Computed values

Calculations on Sn2AsSe [R-3m] with r2SCAN+rVV10 yield a bandwidth of hyperbolic dispersion of 0.00 eV and a mean interband ε″ (800–2500 nm) of 4.8.
Calculations on HfRh5Ge [#123] with r²SCAN yield a bandwidth of hyperbolic dispersion of 0.00 eV and a mean interband ε″ (800–2500 nm) of 45.
Calculations on La6Ag5Ga [Immm] with r²SCAN yield a bandwidth of hyperbolic dispersion of 0.00 eV and a mean interband ε″ (800–2500 nm) of 32.
With r²SCAN, we obtain for BaSrCa2Cu [#123] a bandwidth of hyperbolic dispersion of 0.00 eV and a mean interband ε″ (800–2500 nm) of 26.
Calculations on Ca3Cu2Sn3 [#12] with r²SCAN yield a bandwidth of hyperbolic dispersion of 0.00 eV and a mean interband ε″ (800–2500 nm) of 36.
Calculations on ScNi4B [#191] with r²SCAN yield a bandwidth of hyperbolic dispersion of 0.00 eV and a mean interband ε″ (800–2500 nm) of 50.
With r²SCAN, we obtain for Hf3Ni2Zn9 [#71] a bandwidth of hyperbolic dispersion of 0.00 eV and a mean interband ε″ (800–2500 nm) of 41.
Calculations on Sc4PdAl3 [#123] with r²SCAN yield a bandwidth of hyperbolic dispersion of 0.00 eV and a mean interband ε″ (800–2500 nm) of 30.